{"formula": "TaF5* + AlCl2* → TaF4* + AlCl2F* on Al3Ta(110) (Al termination)", "xc": "rev-vdW-DF2", "tantalum-fluorine distance in the activated complex (bond being broken) [Å]": 2.52, "F-Al separation at the saddle point for the nascent bond [Å]": 2.57, "ν_imag of the transition state (magnitude, slab frozen) [cm⁻¹]": 149, "q_Bader(ads) at the TS [e]": -2.59, "zero-point energy correction to the forward activation energy [eV]": -0.01}